DFT results

SrCaAuZn (Amm2) | r²SCAN | volume-specific absorption cross-section σ_abs/V of a small sphere in H₂O (400–700 nm) 42 μm²/μm³ | volume-specific absorption cross-section σ_abs/V of a small sphere in H₂O (700–1350 nm) 5.2 μm²/μm³